Computed values

crystal; symmetry; functional; lattice constant a [Å]; lattice constant c [Å]
trigonal Pt3CuAl6; P3m1; r2SCAN; 4.205; 10.25
hexagonal Ti4AlCN2; P63/mmc; r2SCAN; 3.004; 23.44